Calculated properties

With PBEsol, we obtain for cubic RuGe (space group #221) a lattice constant a of 2.997 Å, a density of 10.71 g/cm³, a mean distance to the nearest neighbour of 2.595 Å and a shortest distance between two atoms of 2.595 Å.
With PBE, we obtain for a (10-10) slab of trigonal Hf₂CN (space group #164) (8.2 Å thick layer) a work function of 3.34 eV.